Simulation summary

| crystal | symmetry | method | result |
|---|---|---|---|
| Ba2IrPdIn4 | Amm2 | DFT (r2SCAN) | elastic constant (C11) 87.0 GPa; elastic constant (C12) 57.7 GPa; elastic constant (C13) 28.7 GPa; elastic constant (C22) 100 GPa; elastic constant (C23) 33.4 GPa; elastic constant (C33) 47.0 GPa |
| CsCu2NbTe4 | Pna21 | r²SCAN+rVV10 | elastic constant (C11) 46.6 GPa; elastic constant (C12) 8.2 GPa; elastic constant (C13) 13.4 GPa; elastic constant (C22) 27.6 GPa; elastic constant (C23) 11.5 GPa; elastic constant (C33) 54.3 GPa |
| TiNi3Ga2 | P-3m1 | DFT (r2SCAN) | elastic constant (C11) 285 GPa; elastic constant (C12) 140 GPa; elastic constant (C13) 115 GPa; elastic constant (C33) 310 GPa; elastic constant (C44) 49.9 GPa; elastic constant (C14) 34.4 GPa |
| MgRu3Sc4 | P4/mmm | DFT (r2SCAN) | elastic constant (C11) 213 GPa; elastic constant (C12) 63.3 GPa; elastic constant (C13) 57.3 GPa; elastic constant (C33) 111 GPa; elastic constant (C44) 42.3 GPa; elastic constant (C66) 36.1 GPa |
| B6MnO18Sr6Y | P-1 | r²SCAN+U | elastic constant (C24) 9.5 GPa; elastic constant (C25) 7.2 GPa; elastic constant (C26) 0.6 GPa; elastic constant (C34) 7.6 GPa; elastic constant (C35) 16.1 GPa; elastic constant (C36) 3.8 GPa |
| Ba2Si | Pnma | DFT (r2SCAN) | elastic constant (C44) 10.3 GPa; elastic constant (C55) 14.1 GPa; elastic constant (C66) 18.4 GPa |
| BaBiAuSe3 | P21/m | r²SCAN+rVV10 | elastic constant (C44) 17.8 GPa; elastic constant (C55) 15.8 GPa; elastic constant (C66) 39.7 GPa; elastic constant (C15) -5.7 GPa; elastic constant (C25) -0.1 GPa; elastic constant (C35) -1.4 GPa |
| GaPPd5 | P4/mmm | DFT (r2SCAN) | elastic constant (C11) 251 GPa; elastic constant (C12) 171 GPa; elastic constant (C13) 127 GPa; elastic constant (C33) 276 GPa; elastic constant (C44) 66.5 GPa; elastic constant (C66) 107 GPa |
| C2Fe2Y | Fddd | DFT (r2SCAN) | elastic constant (C11) 319 GPa; elastic constant (C12) 158 GPa; elastic constant (C13) 213 GPa; elastic constant (C22) 427 GPa; elastic constant (C23) 146 GPa; elastic constant (C33) 349 GPa |
| CaZn2 | P63/mmc | DFT (r2SCAN) | elastic constant (C11) 102 GPa; elastic constant (C12) 33.1 GPa; elastic constant (C13) 25.9 GPa; elastic constant (C33) 116 GPa; elastic constant (C44) 28.3 GPa |
| FeNiPt2 | Pmmm | DFT (r2SCAN) | elastic constant (C11) 382 GPa; elastic constant (C12) 193 GPa; elastic constant (C13) 114 GPa; elastic constant (C22) 292 GPa; elastic constant (C23) 176 GPa; elastic constant (C33) 380 GPa |
| Bi7La2O14 | P1 | r²SCAN+rVV10 | elastic constant (C24) 1.7 GPa; elastic constant (C25) 1.6 GPa; elastic constant (C26) 0.8 GPa; elastic constant (C34) 0.9 GPa; elastic constant (C35) -1.7 GPa; elastic constant (C36) 0.0 GPa |
| Ca2Pt3RhSn4 | P-4m2 | DFT (r2SCAN) | elastic constant (C11) 122 GPa; elastic constant (C12) 67.7 GPa; elastic constant (C13) 102 GPa; elastic constant (C33) 163 GPa; elastic constant (C44) 27.1 GPa; elastic constant (C66) 16.0 GPa |
| Cu2Au2Zn | C2/m | DFT (r2SCAN) | elastic constant (C44) 39.2 GPa; elastic constant (C55) 33.0 GPa; elastic constant (C66) 53.6 GPa; elastic constant (C15) 22.0 GPa; elastic constant (C25) -3.7 GPa; elastic constant (C35) -10.8 GPa |
| C4H5N9Zn | P21/c | r²SCAN+rVV10 | elastic constant (C46) -0.9 GPa |
| CCo2Zr8 | C2/m | DFT (r2SCAN) | elastic constant (C11) 181 GPa; elastic constant (C12) 57.4 GPa; elastic constant (C13) 78.8 GPa; elastic constant (C22) 211 GPa; elastic constant (C23) 84.1 GPa; elastic constant (C33) 152 GPa |